First-principles data

compound  space group  case  functional  remark  result
Ni5Sn7  I4mm, no. 107  bismuth dopant on a tin site (BiSn) (site 3 of 3), 1-in-21 replacement  HSE06 hybrid DFT  -  D(E) averaged from about 0.4 eV below to about 0.4 eV above EF 0.320 states/eV per atom
CaCu2Mg2  I4/mmm, no. 139  neutral calcium on the magnesium site (CaMg), cell size N_atoms = 25  r²SCAN+D3(BJ)  -  D(E) averaged from about 0.4 eV below to about 0.4 eV above EF 0.450 states/eV per atom
Mg3AuZn8  R3m  -  DFT-LDA  -  D(E) averaged from about 0.4 eV below to about 0.4 eV above EF 0.253 states/eV per atom
B11 AuTi  P4/nmm, no. 129  -  MN12-L  -  D(E) averaged from about 0.4 eV below to about 0.4 eV above EF 0.520 states/eV per atom
Ca3Au2Zn2Sb4  P-3m1  Lu substituting for Ca (12-fold site), 1 in 9  r2SCAN meta-GGA  -  D(E) averaged from about 0.4 eV below to about 0.4 eV above EF 0.256 states/eV per atom
TaFe4Zn  F-43m  -  HSE06 hybrid DFT  -  D(E) averaged from about 0.4 eV below to about 0.4 eV above EF 0.535 states/eV per atom; electron spin polarization in an energy window around EF -27.81 %; maximum site-projected spin moment 2.996 μB
Au2BaSn  R-3m, no. 166  zinc dopant on a gold site (ZnAu), 1-in-16 replacement  r2SCAN meta-GGA  -  D(E) averaged from about 0.4 eV below to about 0.4 eV above EF 0.402 states/eV per atom
Ti9Fe2Au16  Imm2  middle pair  GGA-PBEsol  -  D(E) averaged from about 0.4 eV below to about 0.4 eV above EF 0.476 states/eV per atom; pairwise interaction energy ΔE_int (positive = repulsive) 0.329 eV
C15 NbCr2  Fd-3m  -  TPSS  -  D(E) averaged from about 0.4 eV below to about 0.4 eV above EF 1.117 states/eV per atom
SrPd2GeP  I4mm  Pt substituting for Pd, 1 in 10  vdW-DF3-opt2  -  D(E) averaged from about 0.4 eV below to about 0.4 eV above EF 0.496 states/eV per atom
Al7Ca3Mg2  C2/m, no. 12  gallium dopant on an aluminum site (GaAl) (6-fold site), 1-in-21 replacement  HSE06 hybrid DFT  -  D(E) averaged from about 0.4 eV below to about 0.4 eV above EF 0.361 states/eV per atom
Ni3Cu3Al2  R3m  neutral Al vacancy (8-fold site), 32-atom cell  AM05  -  D(E) averaged from about 0.4 eV below to about 0.4 eV above EF 0.588 states/eV per atom
Ta2Se  P4/nmm  Ir substituting for Ta (13-fold site), 1 in 16  r²SCAN+rVV10+SOC  -  D(E) averaged from about 0.4 eV below to about 0.4 eV above EF 0.504 states/eV per atom
ordered Zr0.5Ti0.5N  P3m1, no. 156  -  DFT-LDA  -  D(E) averaged from about 0.4 eV below to about 0.4 eV above EF 0.348 states/eV per atom
Zr2TiIr2RhIn3  Amm2  -  HSE06 hybrid DFT  doubtful: the average over energy may be far from the value at the Fermi level itself, and can even change the other way  D(E) averaged from about 0.4 eV below to about 0.4 eV above EF 0.251 states/eV per atom
Ba2SrAg  Pnma  -  mBEEF  -  D(E) averaged from about 0.4 eV below to about 0.4 eV above EF 1.179 states/eV per atom